Computed values

At the HISS level, V_O close to the interface in SiO2/Si(001) model 2 (0.2 Å into the amorphous SiO2 from interface 1) (remark: one site in one model; one charge is only metastable; the same calculation in HSE06 missed its lab check) shows an ε(+2/+1) − E_VBM, Si of -0.15 eV, an ε(+2/0) − E_VBM, Si of -1.00 eV and an ε(+1/0) − E_VBM, Si of -1.86 eV.